First-principles data

formula  case  method  remark  result
gas-phase reaction SiF4(NHMe2) → SiF4 + HNMe2  -  PBE0-D3(BJ)  not checked against measurements  bond dissociation enthalpy at 298 K 53.1 kJ/mol; reaction entropy ΔS_r (298 K, 1 bar) 161 J/(mol K)
the gas-phase reaction MnI2 → MnI + I  -  ωB97M-V//PBE0-D3(BJ)  -  bond dissociation enthalpy at 298 K 311.3 kJ/mol; Gibbs free energy change of the reaction at 298 K and 1 bar 273 kJ/mol; Gibbs free energy change of the reaction at 500 K and 1 bar 246 kJ/mol; Gibbs free energy change of the reaction at 700 K and 1 bar 218 kJ/mol
the gas-phase reaction AlMe2(NMe2) → AlMe2 + NMe2  -  ωB97M(2)//PBE0-D3(BJ)  not checked against measurements  bond dissociation enthalpy at 298 K 405.7 kJ/mol
gas-phase reaction NbCl4(SMe) → NbCl4 + SMe  -  CCSD(T)//PBE0-D3(BJ)  not checked against measurements  bond dissociation enthalpy at 298 K 205.2 kJ/mol
gas-phase reaction TeCl(NHtBu) → TeCl + NHtBu  -  ωB97M-V//PBE0-D3(BJ)  not checked against measurements; spin-orbit coupling is treated only roughly  bond dissociation enthalpy at 298 K 216.5 kJ/mol; Gibbs free energy change of the reaction at 298 K and 1 bar 167 kJ/mol; Gibbs free energy change of the reaction at 500 K and 1 bar 131 kJ/mol; Gibbs free energy change of the reaction at 700 K and 1 bar 96 kJ/mol
gas-phase reaction Si(NHiPr)(NMe2)3 → Si(NMe2)3 + NHiPr  -  PBE0-D3(BJ)  not checked against measurements  bond dissociation enthalpy at 298 K 421.9 kJ/mol; reaction entropy ΔS_r (298 K, 1 bar) 224 J/(mol K)
the gas-phase reaction ZrF4(PMe3) → ZrF4 + PMe3  -  PBE0-D3(BJ)  not checked against measurements  bond dissociation enthalpy at 298 K 82.8 kJ/mol; reaction entropy ΔS_r (298 K, 1 bar) 141 J/(mol K)
gas-phase reaction Sb(tBu)Cl2 → SbCl2 + tBu  -  ωB97M-V//PBE0-D3(BJ)  -  bond dissociation enthalpy at 298 K 218.4 kJ/mol; Gibbs free energy change of the reaction at 298 K and 1 bar 159 kJ/mol; Gibbs free energy change of the reaction at 500 K and 1 bar 119 kJ/mol; Gibbs free energy change of the reaction at 700 K and 1 bar 79 kJ/mol
the gas-phase reaction La(iPr-fmd)3 → La(iPr-fmd)2 + iPr-fmd  iPr-fmd: N,N'-diisopropylformamidinato  PBE0-D3(BJ)  not checked against measurements  bond dissociation enthalpy at 298 K 466.4 kJ/mol; reaction entropy ΔS_r (298 K, 1 bar) 230 J/(mol K)
the gas-phase reaction WF6(thf) → WF6 + THF  thf: tetrahydrofuran  ωB97M-V//PBE0-D3(BJ)  this method missed its lab check  bond dissociation enthalpy at 298 K 24.7 kJ/mol; Gibbs free energy change of the reaction at 298 K and 1 bar -26 kJ/mol; Gibbs free energy change of the reaction at 500 K and 1 bar -62 kJ/mol; Gibbs free energy change of the reaction at 700 K and 1 bar -97 kJ/mol
gas-phase reaction HfCl(OiPr)3 → HfCl(OiPr)2 + OiPr  -  ωB97M-V//PBE0-D3(BJ)  not checked against measurements  bond dissociation enthalpy at 298 K 505.3 kJ/mol; Gibbs free energy change of the reaction at 298 K and 1 bar 449 kJ/mol; Gibbs free energy change of the reaction at 500 K and 1 bar 407 kJ/mol; Gibbs free energy change of the reaction at 700 K and 1 bar 366 kJ/mol
gas-phase reaction In(NMe2) → In + NMe2  -  ωB97M(2)//PBE0-D3(BJ)  not checked against measurements; spin-orbit coupling is treated only roughly  bond dissociation enthalpy at 298 K 246.7 kJ/mol
gas-phase reaction SiH3(OH) → SiH3 + OH  -  PBE0-D3(BJ)  not checked against measurements  bond dissociation enthalpy at 298 K 490.3 kJ/mol; reaction entropy ΔS_r (298 K, 1 bar) 143 J/(mol K)
the gas-phase reaction Ge(tBu)4 → Ge(tBu)3 + tBu  -  r2SCAN-D4//PBE0-D3(BJ)  -  bond dissociation enthalpy at 298 K 219.7 kJ/mol
the gas-phase reaction AlMe2(OMe) → AlMe(OMe) + Me  -  r2SCAN-D4//PBE0-D3(BJ)  not checked against measurements  bond dissociation enthalpy at 298 K 319.2 kJ/mol
gas-phase reaction La(dmamp)3 → La(dmamp)2 + dmamp  dmamp: 1-dimethylamino-2-methyl-2-propoxo  ωB97M-V//PBE0-D3(BJ)  not checked against measurements; the functionals disagree widely  bond dissociation enthalpy at 298 K 527.1 kJ/mol; Gibbs free energy change of the reaction at 298 K and 1 bar 462 kJ/mol; Gibbs free energy change of the reaction at 500 K and 1 bar 415 kJ/mol; Gibbs free energy change of the reaction at 700 K and 1 bar 368 kJ/mol
gas-phase reaction ZnMe(nPr) → ZnMe + nPr  -  CCSD(T)//PBE0-D3(BJ)  the same calculation in ωB97M-V missed its lab check  bond dissociation enthalpy at 298 K 301.9 kJ/mol
the gas-phase reaction GeCl3(dmae) → GeCl3 + dmae  dmae: 2-dimethylaminoethoxo  r2SCAN-D4//PBE0-D3(BJ)  not checked against measurements  bond dissociation enthalpy at 298 K 320.5 kJ/mol
gas-phase reaction GeH3(iPr) → GeH3 + iPr  -  ωB97M(2)//PBE0-D3(BJ)  -  bond dissociation enthalpy at 298 K 306.0 kJ/mol
the gas-phase reaction SOCl2 → SOCl + Cl  -  r2SCAN-D4//PBE0-D3(BJ)  not checked against measurements  bond dissociation enthalpy at 298 K 221.7 kJ/mol
gas-phase reaction Zn(acac)2(CO) → Zn(acac)2 + CO  acac: acetylacetonato  ωB97M(2)//PBE0-D3(BJ)  not checked against measurements; a ligand is only loosely held  bond dissociation enthalpy at 298 K 6.7 kJ/mol
the gas-phase reaction TeH(NMe2) → TeH + NMe2  -  ωB97M-V//PBE0-D3(BJ)  not checked against measurements; spin-orbit coupling is treated only roughly  bond dissociation enthalpy at 298 K 161.5 kJ/mol; Gibbs free energy change of the reaction at 298 K and 1 bar 113 kJ/mol; Gibbs free energy change of the reaction at 500 K and 1 bar 82 kJ/mol; Gibbs free energy change of the reaction at 700 K and 1 bar 51 kJ/mol
gas-phase reaction CrCp(CO)2(NO) → CrCp(CO)(NO) + CO  -  r2SCAN-D4//PBE0-D3(BJ)  this method missed its lab check; a ground state's spin is unsure  bond dissociation enthalpy at 298 K 203.2 kJ/mol
gas-phase reaction SiH3(SiCl3) → SiH3 + SiCl3  -  r2SCAN-D4//PBE0-D3(BJ)  -  bond dissociation enthalpy at 298 K 296.7 kJ/mol
gas-phase reaction Mg(hfac)2 → Mg(hfac) + hfac  hfac: hexafluoroacetylacetonato  ωB97M(2)//PBE0-D3(BJ)  not checked against measurements  bond dissociation enthalpy at 298 K 539.1 kJ/mol
gas-phase reaction CaCp2 → CaCp + Cp  -  ωB97M(2)//PBE0-D3(BJ)  not checked against measurements  bond dissociation enthalpy at 298 K 387.9 kJ/mol
gas-phase reaction InMe2(vinyl) → InMe2 + vinyl  -  r2SCAN-D4//PBE0-D3(BJ)  not checked against measurements  bond dissociation enthalpy at 298 K 271.2 kJ/mol
gas-phase reaction GeCl4(PMe3) → GeCl4 + PMe3  -  CCSD(T)//PBE0-D3(BJ)  not checked against measurements  bond dissociation enthalpy at 298 K 25.1 kJ/mol
gas-phase reaction Ru(chd)(CO)3 → Ru(CO)3 + chd  chd: 1,3-cyclohexadiene  PBE0-D3(BJ)  not checked against measurements  bond dissociation enthalpy at 298 K 269.0 kJ/mol; reaction entropy ΔS_r (298 K, 1 bar) 206 J/(mol K)
the gas-phase reaction SeFCl → SeCl + F  -  ωB97M(2)//PBE0-D3(BJ)  -  bond dissociation enthalpy at 298 K 328.6 kJ/mol
gas-phase reaction GaMe2I → GaMe2 + I  -  r2SCAN-D4//PBE0-D3(BJ)  not checked against measurements  bond dissociation enthalpy at 298 K 325.4 kJ/mol
the gas-phase reaction Rh(C5Me5)(CO)2 → Rh(C5Me5)(CO) + CO  -  PBE0-D3(BJ)  not checked against measurements; a ground state's spin is unsure  bond dissociation enthalpy at 298 K 236.2 kJ/mol; reaction entropy ΔS_r (298 K, 1 bar) 159 J/(mol K)